DFT results

formula	symmetry	case	theory	remark	average electron effective mass [m_e]
PbAl2B2O7	R32	-	GGA-PBEsol	-	1.61
ZrSiC2	P3m1	-	revPBE	doubtful	0.74
thortveitite-type calcium pyroarsenate	C2/m	-	GGA-PBEsol	-	0.52
Cs4Au6S5	P31m	at 2 GPa	GGA-PBEsol	-	0.59
BaCd2P2	P-3m1	+1.6% biaxial strain in the (0001) plane, other dimensions held	GLLB-SC	-	0.16
In2Ga4AlP7	Imm2	-	r²SCAN	-	0.34
MgScGaO4	R3m	-	mBJ	-	0.56
tantalum pentoxide	C2/m	-	optB86b-vdW	-	0.75